{"formula": "SrTaNb2O6", "sg": "Amm2", "xc": "GGA-PBE", "remark": "doubtful", "density of states N(E) averaged over approximately EF ± 0.2 eV [states/eV per atom]": 0.339}
{"formula": "PtNi3Ge2Si2", "sg": "Pm", "xc": "GGA-PBEsol", "density of states N(E) averaged over approximately EF ± 0.2 eV [states/eV per atom]": 0.307}